DFT results

formula; case; method; remark; γ_surf [J/m²]
orthorhombic perovskite CaIrO₃; (1 0 1) slab; r²SCAN; -; 1.50
zinc-blende BP; (2 1 1) slab; r²SCAN; may be polar; 2.45